First-principles data

KSc2F7 in Cmmm / HSE06 with independent particles, at 193 nm / refractive-index anisotropy Δn at 193 nm from the HSE06 electronic structure (when below the direct energy gap) 0.036 / n at 193 nm (HSE06, for ħω < direct E_g) 1.57
ScLiRb2F6 in Fm-3m, cubic / HSE06 with independent particles, at 193 nm / refractive-index anisotropy Δn at 193 nm from the HSE06 electronic structure (when below the direct energy gap) 0.000 / n at 193 nm (HSE06, for ħω < direct E_g) 1.56